First-principles data

DFT (PBEsol) run on Sc2Si2O7 [P21/c] finished: hole effective mass (harmonic mean over directions) = 1.909 m_e
DFT (PBEsol) run on (100)-oriented ZnCo₂V₂ surface [P4/mbm], 10.1 Å film finished: electronic density of states near the Fermi level (within about 0.2 eV) = 1.032 states/eV per atom, spin polarization near the Fermi level = 17.37 %, max. atomic spin moment ms = 1.095 μ_B
TASK run on FePdSb4 [P21/c], (001) surface, 12.8 Å film finished: workfunction = 3.96 eV
DFT (PBEsol) run on HHgOF [Pmn2₁] (remark: doubtful: the gap is so narrow that the bands may be inverted) finished: effective mass of electrons = 0.46 m_e